barium indium antimonide (BaIn2Sb4) (Pnma, No. 62) by HSE => formation energy -0.5 eV atom⁻¹
silver mercury tin sulfide (Ag2HgSnS4) (I-42m, No. 121) by r2SCAN+rVV10 => formation energy -0.3 eV atom⁻¹